Computed values

When Zr$_{12}$Ir$_{2}$Te$_{3}$Se (#174) is calculated with PET-OMat-S (machine-learned potential), the shear modulus (Hill average) is 41.26 GPa, the Young's modulus (Hill average) is 110.0 GPa, the highest zone-centre vibration of the computed cell is 226.7 cm⁻¹, the energy of mixing from Zr6IrTe2 and Zr6IrSe2 in the P-62m structure is 4.248 meV/atom, the Poisson's ratio (Hill average) is 0.333 and the longitudinal speed of sound in a polycrystal is 4.448 km/s. When Rb$_{2}$TeCl$_{6}$ (#87) is calculated with DFT (PBEsol), the shear modulus (Hill average) is 4.69 GPa, the Young's modulus (Hill average) is 12.36 GPa, the elastic constant C11 is 21.42 GPa, the elastic constant C12 is 6.26 GPa and the elastic constant C13 is 8.42 GPa. We ran PET-OMat-S (machine-learned potential) on ordered Mg$_{0.2}$Zn$_{0.8}$Sc (#123) and found that its shear modulus (Hill average) is 35.30 GPa, its Young's modulus (Hill average) is 89.67 GPa, its elastic constant C11 is 94.04 GPa, its elastic constant C12 is 52.35 GPa, its elastic constant C13 is 54.31 GPa and its elastic constant C33 is 77.42 GPa. When CsRb$_{2}$LaF$_{6}$ (#12) is calculated with PET-MAD-S 1.6 (machine-learned potential), the shear modulus (Hill average) is 8.13 GPa, the Young's modulus (Hill average) is 22.08 GPa, the Poisson's ratio (Hill average) is 0.358, the longitudinal speed of sound in a polycrystal is 3.099 km/s, the transverse speed of sound in a polycrystal is 1.457 km/s and the elastic Debye temperature is 168.9 K.